Computed values

Q: What does PBE0-D3(BJ)//ωB97X-D3(BJ) give for the gas-phase dissociative ionization e⁻ + BH(NMe2) → BH + NMe2⁺ (rearranged) + 2 e⁻ (remark: not checked against measurements)?
A: The minimum energy thermochemically required for the reaction at 0 K is 10.78 eV.

Q: What does CCSD(T)//ωB97X-D3(BJ) give for the gas-phase dissociative electron attachment e⁻ + Ge(allyl)Me3 → Ge(allyl)Me2⁻ + CH3 (remark: not checked against measurements)?
A: The minimum energy thermochemically required for the reaction at 0 K is 1.99 eV.

Q: What does PBE0-D3(BJ)//ωB97X-D3(BJ) give for the gas-phase dissociative electron attachment e⁻ + Sc(NH2)(NEtMe)2 → Sc(NEtMe)2 + NH2⁻ (remark: not checked against measurements)?
A: The minimum energy thermochemically required for the reaction at 0 K is 3.63 eV.

Task: estimate the r2SCAN-D4//ωB97X-D3(BJ) result for the gas-phase dissociative ionization e⁻ + NbF5(NCMe) → NbF4(NCMe)⁺ + F + 2 e⁻ (NCMe: acetonitrile) (remark: not checked against measurements).
Answer: minimum energy thermochemically required for the reaction at 0 K 12.12 eV

Q: What does r2SCAN-D4//ωB97X-D3(BJ) give for the gas-phase dissociative electron attachment e⁻ + Mg(NH2)(NHtBu) → Mg(NH2)⁻ + NHtBu (remark: not checked against measurements)?
A: The minimum energy thermochemically required for the reaction at 0 K is 2.15 eV.

Q: What does ωB97M-V//ωB97X-D3(BJ) give for the reaction Cr(CO)4(PH3)(g) + e⁻ → Cr(CO)3(PH3)(g) + CO⁺(g) + 2e⁻ (remark: not checked against measurements)?
A: The minimum energy thermochemically required for the reaction at 0 K is 15.78 eV.

Task: estimate the B2GP-PLYP-D3(BJ)//ωB97X-D3(BJ) result for the gas-phase dissociative ionization e⁻ + RuH(hfac)(CO)2 → Ru(hfac)(CO)2 + H⁺ + 2 e⁻ (hfac: hexafluoroacetylacetonato) (remark: not checked against measurements).
Answer: minimum energy thermochemically required for the reaction at 0 K 16.44 eV

Task: estimate the CCSD(T)//ωB97X-D3(BJ) result for the gas-phase dissociative ionization e⁻ + YCl2(NHtBu) → YCl2⁺ + NHtBu + 2 e⁻ (remark: not checked against measurements).
Answer: minimum energy thermochemically required for the reaction at 0 K 10.83 eV

Task: estimate the B2GP-PLYP-D3(BJ)//ωB97X-D3(BJ) result for the gas-phase dissociative ionization e⁻ + SeH(SMe) → SeH + SMe⁺ (rearranged) + 2 e⁻ (remark: not checked against measurements).
Answer: minimum energy thermochemically required for the reaction at 0 K 10.18 eV

Q: What does PBE0-D3(BJ)//ωB97X-D3(BJ) give for the gas-phase dissociative electron attachment e⁻ + RhCp(NCMe) → Rh(NCMe) + Cp⁻ (NCMe: acetonitrile) (remark: not checked against measurements)?
A: The minimum energy thermochemically required for the reaction at 0 K is 1.73 eV.

Task: estimate the CCSD(T)//ωB97X-D3(BJ) result for the gas-phase dissociative electron attachment e⁻ + Mg(NHMe)(NEtMe) → Mg(NHMe)⁻ + NEtMe (remark: not checked against measurements).
Answer: minimum energy thermochemically required for the reaction at 0 K 1.94 eV

Q: What does PBE0-D3(BJ)//ωB97X-D3(BJ) give for the gas-phase dissociative ionization e⁻ + Ti(OMe)3(OSiMe3) → Ti(OMe)2(OSiMe3) + OCH3⁺ (rearranged) + 2 e⁻ (remark: not checked against measurements)?
A: The minimum energy thermochemically required for the reaction at 0 K is 11.25 eV.

Task: estimate the CCSD(T)//ωB97X-D3(BJ) result for the electron-attachment-induced fragmentation of vapor-phase MnBr(CO)3 into Mn(CO)3⁻ and neutral Br (remark: not checked against measurements; some of this molecule's thresholds have a large triples correction; a ground state's spin is unsure).
Answer: minimum energy thermochemically required for the reaction at 0 K 2.66 eV

Q: What does CCSD(T)//ωB97X-D3(BJ) give for the gas-phase reaction e + WFCl5 → WFCl4 + Cl⁺ + 2e (remark: not checked against measurements; some of this molecule's thresholds have a large triples correction)?
A: The minimum energy thermochemically required for the reaction at 0 K is 15.08 eV.

Task: estimate the CCSD(T)//ωB97X-D3(BJ) result for the gas-phase dissociative ionization e⁻ + Mg(SiMe3)Cl → MgCl⁺ + SiMe3 + 2 e⁻ (remark: not checked against measurements).
Answer: minimum energy thermochemically required for the reaction at 0 K 10.18 eV

Q: What does ωB97M-V//ωB97X-D3(BJ) give for the gas-phase dissociative ionization e⁻ + Ru(NH2)(hfac)(CO)2 → Ru(NH2)(hfac)(CO) + CO⁺ + 2 e⁻ (hfac: hexafluoroacetylacetonato) (remark: not checked against measurements; a ground state's spin is unsure)?
A: The minimum energy thermochemically required for the reaction at 0 K is 15.53 eV.

Q: What does ωB97M-V//ωB97X-D3(BJ) give for the gas-phase dissociative ionization e⁻ + Co(CO)2(NO)(SMe2) → Co(CO)2(NO) + Me2S⁺ + 2 e⁻ (remark: not checked against measurements; spin-contaminated)?
A: The minimum energy thermochemically required for the reaction at 0 K is 9.62 eV.

Task: estimate the ωB97M-V//ωB97X-D3(BJ) result for neutral O atom loss from gas-phase WOCl4(thf) on electron-impact ionization, e⁻ + WOCl4(thf) → WCl4(thf)⁺ + O + 2 e⁻ (thf: tetrahydrofuran) (remark: not checked against measurements).
Answer: minimum energy thermochemically required for the reaction at 0 K 13.06 eV

Q: What does B2GP-PLYP-D3(BJ)//ωB97X-D3(BJ) give for the gas-phase dissociative electron attachment e⁻ + NbCl5(NCMe) → NbCl5⁻ + MeCN (NCMe: acetonitrile) (remark: not checked against measurements)?
A: The minimum energy thermochemically required for the reaction at 0 K is -2.25 eV.

Task: estimate the PBE0-D3(BJ)//ωB97X-D3(BJ) result for the gas-phase dissociative ionization e⁻ + Ti(NMe2)3(SMe) → Ti(NMe2)2(SMe) + NMe2⁺ (rearranged) + 2 e⁻ (remark: not checked against measurements).
Answer: minimum energy thermochemically required for the reaction at 0 K 9.17 eV

Task: estimate the CCSD(T)//ωB97X-D3(BJ) result for the gas-phase ion-pair formation e⁻ + PhNMe2 → C7H8N⁺ (SMILES C[N]c1ccccc1) + CH3⁻ + e⁻ (parent molecule: N,N-dimethylaniline) (remark: not checked against measurements).
Answer: minimum energy thermochemically required for the reaction at 0 K 10.55 eV

Q: What does PBE0-D3(BJ)//ωB97X-D3(BJ) give for the gas-phase dissociative electron attachment e⁻ + BMe2(acac) → BMe2⁻ + acac (acac: acetylacetonato) (remark: not checked against measurements)?
A: The minimum energy thermochemically required for the reaction at 0 K is 5.60 eV.

Q: What does ωB97M-V//ωB97X-D3(BJ) give for the gas-phase dissociative electron attachment e⁻ + CoCp(py) → Co(py)⁻ + Cp (py: pyridine) (remark: not checked against measurements; the double hybrid and the other functionals disagree; a ground state's spin is unsure; spin-contaminated)?
A: The minimum energy thermochemically required for the reaction at 0 K is 2.93 eV.

Task: estimate the B2GP-PLYP-D3(BJ)//ωB97X-D3(BJ) result for the gas-phase dissociative electron attachment e⁻ + TeH(NHtBu) → TeH + NHtBu⁻ (remark: not checked against measurements).
Answer: minimum energy thermochemically required for the reaction at 0 K 1.22 eV